First-principles data

Within r²SCAN+rVV10, a top Hf atom (originally bonded to 6 F; already out on the surface, 6.3 Å from its lattice site) carrying 2 acac (the surface has 2 F fewer) on fluorinated monoclinic HfO2(-111), with 18.3 F per nm² (in a rebuilt form of the surface, 1.31 nm² cell) (remark: the surface has many rebuilt forms, and lower ones may exist; the surface is metastable, as it has a lower form) is found to have a Hf Bader charge of 2.81 e, a Σq_Bader over the ligands of -1.10 e, a Δz(Hf), outward positive of -0.24 Å, a smallest bond length linking the hafnium atom to the surface of 2.13 Å and a residual coordination number of the Hf atom to the surface of 3.